Task: estimate the r²SCAN+rVV10 result for Sc₅Pt₄Si (space group No. 123) (remark: doubtful).
Answer: electronic DOS in a window of about ±0.2 eV centered on the Fermi energy 0.466 states/eV per atom

Task: estimate the N12 result for Cd₃SiO (space group No. 74).
Answer: electronic DOS in a window of about ±0.2 eV centered on the Fermi energy 0.186 states/eV per atom

Q: What does LDA (VWN) give for Nb3TaMo4 (space group P4/mmm)?
A: The electronic DOS in a window of about ±0.2 eV centered on the Fermi energy is 0.649 states/eV per atom.

Task: estimate the PBEsol result for TiRhAgAl (space group No. 119) (constrained to the TiCoAgAl lattice).
Answer: electronic DOS in a window of about ±0.2 eV centered on the Fermi energy 0.806 states/eV per atom and average electron speed at the Fermi level 2.642 10⁵ m/s

Task: estimate the WC result for CrMnPt₄Al₂ (space group No. 123) (remark: not the ground state).
Answer: electronic DOS in a window of about ±0.2 eV centered on the Fermi energy 0.627 states/eV per atom, spin polarization ratio near the Fermi energy 53.99 %, largest single-site spin moment (m_max) 3.493 μ_B, magnetocrystalline anisotropy energy E_MCA (positive favors an easy axis) -0.099 meV atom⁻¹, magnetocrystalline anisotropy energy density (positive for an easy axis) -1.110 MJ/m³ and M_orb for the most magnetic atomic species 0.079 μ_B

Task: estimate the rev-vdW-DF2 result for MoIrCuAl₅ (space group No. 156).
Answer: electronic DOS in a window of about ±0.2 eV centered on the Fermi energy 0.565 states/eV per atom

Task: estimate the rev-vdW-DF2 result for Cu₂HgGeSeTe₃ (space group No. 8).
Answer: electronic DOS in a window of about ±0.2 eV centered on the Fermi energy 0.081 states/eV per atom

Task: estimate the vdW-DF-cx result for Pt₂Cu₃Au₃ (space group No. 10).
Answer: electronic DOS in a window of about ±0.2 eV centered on the Fermi energy 0.393 states/eV per atom